First-principles data

Compound, Case, Method, Remark, Result
mono-F-terminated Si(100)-(2×1) (one F bonded to each dimer atom), "etch step F2(g) → F (on a further Si) + F (on a further Si and a further Si), with the surface's Si-Si parted (the first reaction of F2 near the Si-Si dimer bond of (*Ge)2(*SiF)SiF; Ge in place of two of the site's Si neighbours), 1.18 nm^2 surface supercell", rev-vdW-DF2//r²SCAN+rVV10, not checked against measurements, ΔE_ads before reaction (negative if bound) -0.17 eV; reaction energy relative to the separated reactants -5.64 eV
H-terminated GaN(0001)-(2×2) with N adatoms, "reaction SiH4(g) + H* → SiH3* + H2(g) (exchange with a surface group; the molecule's Si atom gives one of its own H atoms to the leaving group, and takes the surface's) at a surface N adatom, periodic surface cell, 1.05 nm²", rev-vdW-DF2//r²SCAN+rVV10, not checked against measurements, adsorption energy of the reactant before it reacts (negative values mean binding) -0.21 eV; energy change on going from the separated reactants to the separated products -0.49 eV
H-covered Si(001)-2×1, "reaction Ge2H6(g) + H* → GeH3* + GeH4(g) (exchange with a surface group; the molecule's Ge atom gives one of its own H atoms to the leaving group, and takes the surface's) at a surface Ge atom next to Ge, 2.36 nm² cell", rev-vdW-DF2//r²SCAN+rVV10, not checked against measurements, "adsorption energy of the reactant before it reacts (negative values mean binding) -0.34 eV; energy change on going from the separated reactants to the separated products -0.29 eV; reaction energy from separated reactants to adsorbed products, before desorption -0.50 eV; E_des of the gaseous product 0.21 eV"
hydroxylated (101) face of α-cristobalite (SiO2) bearing 4.9 Q³ silanols per nm², "etch step (*O)3Si(SH) + HCl(g) → (*O)3SiCl + H2S(g) (HCl replacing SH), supercell cross-section 1.63 nm²", HSE06-D3(BJ)//r²SCAN+rVV10, not checked against measurements, ΔE_ads prior to reaction (< 0 when bound) -0.37 eV; ΣE(isolated products) − ΣE(isolated reactants) -0.23 eV; reaction energy from separated reactants to adsorbed products -0.70 eV; desorption energy of the gas-phase product 0.47 eV
bare amorphous HfO2, "etch step *HfF + HF(g) → *HfF-F + H (on 1 O) (HF splitting its H-F bond; once the site has reacted with 1 HF), 1.19 nm² cell", r²SCAN+rVV10, not checked against measurements; one patch of a glass that a learned potential made, ΔE_ads before reaction (negative if bound) -0.61 eV; reaction energy relative to the separated reactants -0.55 eV
"clean Si(001)-(2×1) with one top-layer Sb neighbour that is not bonded to the reaction site, at the nearest like site", "reaction AsH3(g) → AsH2* + H* (dissociative adsorption) at the two atoms of one dimer (bare Si and bare Si), periodic surface cell, 2.36 nm²", r²SCAN+rVV10, not checked against measurements, adsorption energy of the reactant before it reacts (negative values mean binding) -0.94 eV; reaction energy from separated reactants to product -2.58 eV
"clean Si(001)-2×1, with one C atom in the nearest like top site that isn't bonded to the site", "reaction SiH4(g) → SiH3* + H* (dissociative adsorption) at the two atoms of one dimer (bare Si and bare Si), 2.36 nm² cell", r²SCAN+rVV10, not checked against measurements, adsorption energy of the reactant before it reacts (negative values mean binding) -0.39 eV; reaction energy from separated reactants to product -2.30 eV
"hydroxylated wurtzite ZnO(0001), OH_br density = 5.6 nm⁻² (br = bridging)", "reaction O-H* + SnBr4 → O-SnBr3* + HBr (first ligand exchange), periodic surface cell, 1.08 nm²", RPBE//r²SCAN+rVV10, not checked against measurements; the polar slab has an unscreened field, "adsorption energy of the reactant before it reacts (negative values mean binding) -1.14 eV; energy change on going from the separated reactants to the separated products 0.79 eV; E(separated products, best site found) − E(separated reactants) -0.09 eV; reaction energy from separated reactants to adsorbed products, before desorption 0.94 eV; E_des of the gaseous product -0.16 eV"
β-Si3N4(0001) with 6.0 NH2 and 6.0 NH per nm², "reaction N-H* + Si2H6 → N-SiH3* + SiH4 (first ligand exchange), 1.50 nm² cell", r²SCAN+rVV10, not checked against measurements, "adsorption energy of the reactant before it reacts (negative values mean binding) -0.33 eV; energy change on going from the separated reactants to the separated products -0.70 eV; reaction energy from separated reactants to adsorbed products, before desorption -0.91 eV; E_des of the gaseous product 0.21 eV"
H-covered Ge(110), "reaction SiHCl3(g) + H* → SiHCl2* + HCl(g) (exchange with a surface group; the two bonds swap partners) at a surface Ge atom, 1.36 nm² cell", HSE06-D3(BJ)//r²SCAN+rVV10, not checked against measurements, "adsorption energy of the reactant before it reacts (negative values mean binding) -0.39 eV; energy change on going from the separated reactants to the separated products 0.39 eV; reaction energy from separated reactants to adsorbed products, before desorption 0.14 eV; E_des of the gaseous product 0.25 eV"